Simulation summary

At the r²SCAN+rVV10 level, CdSn4Te5 [I4/m] shows a formation energy per atom of -0.30 eV atom⁻¹. According to r²SCAN+rVV10, a K<sub>2</sub>SeCl<sub>4</sub>(1 0 0) slab [I4/mmm] has a γ<sub>surf</sub> of 0.25 J/m2. At the r²SCAN level, Ba4Ge3O10 [C2/c] shows a formation energy per atom of -2.54 eV atom⁻¹. According to r²SCAN, Nb<sub>4</sub>AlLaSr<sub>3</sub>SiO<sub>14</sub> [P2<sub>1</sub>] has a modulus of elasticity of 131 GPa.